1. Zr₂N₂Te in No. 62: r2SCAN+rVV10 volume 16.3 Å³ per atom
2. Fe₂Cr₄O₁₅(21̄0) slab in No. 1: r2SCAN+U+rVV10 surface energy 0.40 J/m²
3. SrCu15ZnGa15Te32 in P1: HSEsol density 5.97 g/cm³, energy above competing phases 27 meV/atom
4. Sb₃AsTe₂ in No. 164: r2SCAN+rVV10 volume 30.1 Å³ per atom
5. Ca₇Mg₁₀Al₁₆Te₄₀ in No. 146: r2SCAN volume 32.4 Å³ per atom
6. Cs2Pr6MgBr20 in Fm-3m: r2SCAN+rVV10 bulk modulus 40 GPa
7. HgBrCl in No. 62, point defect V_Hg[0]: r2SCAN+rVV10 change of the net moment by a vacancy 0.00 μB
8. WRu₂Ir in No. 40: r2SCAN spin polarisation of the current, negative for the minority spin 0.00 %, lowest plasma frequency of any direction 4.49 eV, highest plasma frequency of any direction 4.81 eV, resistivity times mean free path 11.2 10⁻¹⁶ Ω m², resistivity times mean free path, along the best axis 10.8 10⁻¹⁶ Ω m², resistivity times mean free path, along the worst axis 11.9 10⁻¹⁶ Ω m²
9. 2H-NbS2 in P63/mmc, scheme: MBD-FI, parts: layers: HSE06+TS (on r2SCAN+rVV10's structures) exfoliation energy in HSE06+TS 36.6 meV/Å²
10. Cd3SnTe5 in P1: r2SCAN+rVV10 shear modulus 14 GPa, Young's modulus 35 GPa
11. MgBeSi₂C₃ in No. 194: r2SCAN binding energy of a hydrogen-like donor 18.5 meV, orbital radius of a hydrogen-like donor 22.8 Å, static permittivity that screens a point charge 17.1
12. Ta₂TeSe₃ in No. 194: r2SCAN largest atomic moment 0.29 μB, magnetisation 0.00 T, size of the spin polarisation at Fermi level 0.00 %, lead of parallel spins over the best other order -10 meV per magnetic atom
13. Ag₄(SO₄)Te in No. 198: r2SCAN density 6.51 g/cm³, energy above competing phases -13 meV/atom, cohesive energy 3.56 eV/atom
14. Cd(OH)F in No. 160: r2SCAN+D4 formation energy -1.68 eV per atom
15. CoTi₃O₇ in No. 2: HSE06 computed band gap 3.02 eV
16. Pd₃Cu₂₂Ag₂Au₉ in No. 12: r2SCAN bulk modulus 155 GPa